HSE gives the (110) facet of tetragonal Al2IrRu3Ta2 (P4mm, #99) (10.8 Å film) a calculated band gap of 0.00 eV.
HSE predicts that CaYSe2F (P4/nmm) (remark: doubtful: it includes the strain energy of another functional's geometry) has a heat of formation of -2.66 eV atom⁻¹.
GGA-PBEsol gives Mo3ScCo8 (P-1) (middle pair) (remark: doubtful: the cells may be in different spin or electronic states, so their differences needn't come from the stated change) an energy of the pair relative to the two isolated defects of -0.652 eV.
GGA-PBEsol gives a Ni substitutional on Cu in tetragonal CuZrGe (P4/nmm, #129) (1 in 8) a substitution energy E_sub of -0.44 eV.
DD-RSH-CAM gives a neutral Zr-site vacancy in orthorhombic caesium zirconate (Cmcm, #63) (36-atom cell) (remark: doubtful) a calculated maximum bandgap in the neighbourhood of the Fermi energy of 1.929 eV and a calculated occupied-unoccupied gap of 1.929 eV.
MACE-MPA-0 (machine-learned potential) gives tetragonal GaRh2CaSi (P4/nmm, #129) a G_Hill of 35.84 GPa, a VRH Young's modulus of 96.94 GPa, a C11 of 155.4 GPa, a C12 of 65.85 GPa, a C13 of 98.32 GPa and a C33 of 156.3 GPa.
HISS predicts that a sheet of Re2SSe3 (P-1) (2 layers) has a calculated lowest direct bandgap of 2.046 eV.
HSE predicts that the (001) facet of tetragonal ordered Rb0.5Li0.5Br (P4/nmm, #129) (9.6 Å film) has a calculated band gap of 5.01 eV.
HISS predicts that an Ag substitutional on Ti (next to 12 Co and 4 Ti) in monoclinic Co8NbTi3 (Cm, #8) (1 in 9) has an average DOS within approximately ±0.4 eV of the Fermi level of 0.791 states/eV per atom.
HSE gives the (100) facet of orthorhombic Ru5VTa2 (Pbam, #55) (10.7 Å film) a work function of 3.99 eV.
r²SCAN gives monoclinic Ga3AlInSb5 (Cm, #8) (remark: doubtful) an extinction coefficient at 589 nm of 1.506.
HSE predicts that the (100) facet of monoclinic Ti6CN2O3 (C2/m, #12) (12.8 Å film) has an average DOS within approximately ±0.2 eV of the Fermi level of 0.355 states/eV per atom.
HSE predicts that a free-standing 2D crystal of Nb2TaHfS8 has an average DOS within approximately ±0.4 eV of the Fermi level of 0.291 states/eV per atom.
AM05 predicts that Ni substituting for Pd (4-fold site) in Sr2Pd3ZnSi4 (C222) (1 in 9) has an average DOS within approximately ±0.4 eV of the Fermi level of 0.417 states/eV per atom.
r²SCAN+D3(BJ) gives a Zn substitutional on Mo in 2H-molybdenum(IV) sulfide (1 in 18) a M_tot per cell of 2 μ_B and a largest atomic spin magnetic moment of 0.222 μ_B.
GGA-PBEsol gives a neutral Ag-site vacancy (next to 2 Ag, 9 Al and 1 Cu) in orthorhombic Al4CuAg2 (Imm2, #44) (35-atom cell, from the pure elements) a formation energy of 0.69 eV.
HSE predicts that rhombohedral LuNaSe2 (R-3m, #166) has a lattice parameter along the a axis of 4.062 angstrom, a c-axis lattice parameter of 20.86 angstrom, a crystallographic density Dx of 5.948 g/cm3, an average nearest-neighbor distance of 2.874 angstrom and an average bond length from Se to its 6 closest atoms of 2.922 angstrom.
r²SCAN predicts that tetragonal Zn2CdPbSe4 (I-4, #82) has an effective mass of electrons of 0.30 m_e.
HSE predicts that Ge substituting for Si in Ta2RuSi2 (C2/m) (1 in 12) has a calculated occupied-unoccupied gap of 0.031 eV.
r²SCAN gives the (100) facet of orthorhombic Pd5Co (Cmmm, #65) (5.7 Å film) a work function of 4.91 eV.
r²SCAN gives orthorhombic Ge2Si (C2221, #20) a lattice parameter along the a axis of 8.270 angstrom, a unit-cell parameter b of 8.299 angstrom and a c-axis lattice parameter of 6.975 angstrom.
mBEEF predicts that the (110) facet of cubic PdRhY2 (Fm-3m, #225) (9.7 Å film) has a calculated band gap of 0.00 eV.
SevenNet-l3i5 (machine-learned potential) predicts that a neutral Ni-on-Pt antisite in tetragonal NiPt2Mg (P4/mmm, #123) (32-atom cell, from the pure elements) has a formation energy of 0.83 eV.
SevenNet-0 (machine-learned potential) predicts that triclinic In3Hg2Li3Se3S5 (P1, #1) has a bulk modulus K of 34 GPa.
SevenNet-l3i5 (machine-learned potential) predicts that a neutral Nb-site vacancy in tetragonal Fe2VNb (P4/mmm, #123) (32-atom cell, from the pure elements) (remark: doubtful: it relaxed to a cell whose proportions differ from the given one's by over 8%) has a formation energy of 1.95 eV.
r²SCAN gives a Fe substitutional on Rh in cubic GaRhV6 (Pm-3, #200) (1 in 4) a substitution energy E_sub of 1.17 eV.
B3LYP+SOC gives a neutral Zn-on-Cd antisite (site 3 of 3) in monoclinic Zn3Cd3S4Te2 (Cm, #8) (36-atom cell) a calculated maximum bandgap in the neighbourhood of the Fermi energy of 1.402 eV and a calculated occupied-unoccupied gap of 1.402 eV.
r²SCAN+D3(BJ)-ATM gives S substituting for O (5-fold site) in Ba2LaNbO6 (C2/m) (1 in 24) a calculated maximum bandgap in the neighbourhood of the Fermi energy of 3.372 eV and a calculated occupied-unoccupied gap of 3.372 eV.
GGA-PBEsol predicts that a Li substitutional on Ga (site 1 of 2) in tetragonal Ga3Mg (I4/mmm, #139) (6.67% Li) has an average DOS within approximately ±0.4 eV of the Fermi level of 0.358 states/eV per atom.
HSEsol predicts that a free-standing 2D crystal of monoclinic InSbSTe2 (Pm, #6) (1 layer) has a calculated lowest direct bandgap of 1.306 eV.
r²SCAN predicts that the (110) facet of tetragonal Al2AgV (P4/mmm, #123) (5.8 Å film) (remark: doubtful) has an average DOS within approximately ±0.2 eV of the Fermi level of 0.527 states/eV per atom, a degree of spin polarisation around EF of -11.50 % and a largest atomic spin magnetic moment of 2.019 μ_B.
DFT-LDA predicts that tetragonal Sr4CaCdN2Bi2 (P4/mmm, #123) has a heat of formation of -1.12 eV atom⁻¹.